Computed values

r2SCAN+rVV10 gives a surface Si atom (bonded to 3 Co and 2 Si, and to N of the adsorbate; level with the adsorbate-free surface's top heavy atom) beside reacted trisilylamine (split into H7NSi3 (on Co and Si), H (on Co) and H (on Co and Si)) on bare CoSi2(111), ending in a Si-Co-Si trilayer (coverage 0.91 per nm²) (remark: other products may be lower) a shortest Si–Co bond length of 2.23 Å, a longest Si-Co bond distance of 2.28 Å, a Si-Si bond distance of 2.56 Å and a Si–N bond length to the adsorbate of 1.89 Å.